orthorhombic chromous orthosilicate [#70]
functional: r²SCAN+U
remark: without LO-TO splitting
maximum zone-center phonon frequency (no LO-TO splitting): 974 cm^-1